Computed values

With r2SCAN meta-GGA, we obtain for Y2PaRu [Pnma] a ρ of 7.78 g/cc, a decomposition energy ΔE_d (compound minus competing phases) of 26 meV per atom, a cohesion energy of 5.55 eV atom⁻¹ and an electronic DOS g(E_F) of 1.03 per eV per atom.